Computed values

PtPdCo2 in Cmmm, no. 65
functional: DFT-r2SCAN
absorption cross section per unit volume of a small sphere in water from 400 to 700 nm: 14 μm²/μm³
absorption cross section per unit volume of a small sphere in water from 700 to 1350 nm: 3.8 μm²/μm³

Se2O2F2 in C2
functional: r2SCAN+rVV10
intralayer electron effective mass: 1.3 mₑ
electron density-of-states effective mass: 2.7 mₑ
conduction band effective density of states Nc at room temperature: 1.1e+20 cm^-3
energy of the next conduction band above the lowest one: 1.49 eV
hole mass: 0.96 mₑ
hole effective mass parallel to the layers: 0.70 mₑ

Cd4MgS5 in I-4, no. 82
functional: r2SCAN+rVV10
electron effective mass m*: 0.20 mₑ

RuCoMg2Sb2 in Ibam, no. 72
functional: DFT-r2SCAN
bulk modulus B0: 89 GPa

CaLa4Mg in P4/mmm
functional: DFT-r2SCAN
largest sphere-integrated spin magnetisation: 0.07 Bohr magnetons

SmCH in C2/m
functional: DFT-r2SCAN
perceptual lightness L*: 75
CIELAB a*: -2
b* coordinate in CIELAB colour space: 5
metric chroma C*ab: 6

La4CBiTe in Cmcm, no. 63
functional: r2SCAN+rVV10
⟨q_Bader⟩(La): 1.30 e
⟨q_Bader⟩(C): -1.87 e
⟨q_Bader⟩(Bi): -1.79 e
⟨q_Bader⟩(Te): -1.54 e

Sn3CoY in I4mm, no. 107
functional: DFT-r2SCAN
remark: metallic, and in good metals electrons carry most of the heat
B/G ratio: 4.56
longitudinal wave speed cL: 3.68 km/s
shear-wave speed cs: 1.51 km/s
average acoustic velocity: 1.71 km/s
ΘD: 180 K
glass limit of κ_lat: 0.46 W/mK

Sr3Al3N5 in P-1
functional: DFT-r2SCAN
volume: 15 Å^3/atom

AlIrCoNb in F-43m, no. 216
functional: r2SCAN + SOC
μ_orb of Nb (spins ∥ a): -0.004 Bohr magnetons
μ_orb of Co (spins ∥ a): 0.026 Bohr magnetons
μ_orb of Ir (spins ∥ a): 0.007 Bohr magnetons

HfBi2SrO6 in R3, no. 146
functional: DFT-r2SCAN
electron density-of-states effective mass: 2.7 mₑ
conduction band effective density of states Nc at room temperature: 1.1e+20 cm^-3
energy of the next conduction band above the lowest one: 0.46 eV
hole mass: 6.2 mₑ
m*_DOS,h: 14 mₑ
effective density of states in the valence band at room temperature: 1.4e+21 cm^-3

BaSnS2 in Pnma
functional: r2SCAN+rVV10
energy separation between the two highest valence bands: 0.09 eV